With DFT (PBEsol), we obtain for the band of the umbrella of GeH3 bonded to Ge (one mode per cell) at the reacting site after the step GeH4(g) + Cl* → GeH3* + HCl(g) (at a surface Ge atom next to Si) on Cl:Si(001)-2×1 (2.4 nm² per periodic cell) (remark: not checked against measurements; the product may have lower forms; rough, from few k-points) an I_IR per cell (in-plane, x + y) of 90 km/mol.
Calculations on the band of the bend of OH bonded to Si (mixed with the motion of the slab's own bonds; the higher in wavenumber of 2 such; one mode per cell) at the reacting site before the step O-H* + Si(nPr)Cl3 → O-Si(nPr)Cl2* + HCl on low-cristobalite SiO2(101) (single-silanol coverage: 4.9 nm⁻²) (1.6 nm² per periodic cell) with rev-vdW-DF2 (remark: not checked against measurements) yield an infrared intensity I_⊥ (per cell, field perpendicular to the surface plane) of 13 km/mol.